First-principles data

Na2TlPuCl6 (space group R3)
functional: r2SCAN+rVV10
first-neighbor distance r(Na–Cl): 2.72 angstrom
first-neighbor distance r(Pu–Cl): 2.73 angstrom
first-neighbor distance r(Tl–Cl): 3.09 angstrom

Ba4ZrRu3O12 (space group R-3m)
functional: r2SCAN
2p-projected electron count per O site in the occupied bands: 5.0
centroid of the occupied O 2p PDOS (E_VBM = 0): -3.83 eV

ZnGa2Te2Se2 (space group P1)
functional: r2SCAN+rVV10
elastic constant C24: -8.0 GPa
elastic constant C25: 0.9 GPa
elastic constant C26: 0.5 GPa
elastic constant C34: -7.3 GPa
elastic constant C35: -0.6 GPa
elastic constant C36: 0.0 GPa

MgAg6Zn (space group P4/mmm)
functional: r2SCAN
optical absorption per unit volume of a small spherical particle in water between 400 and 700 nm: 32 μm²/μm³
optical absorption per unit volume of a small spherical particle in water between 700 and 1350 nm: 0.60 μm²/μm³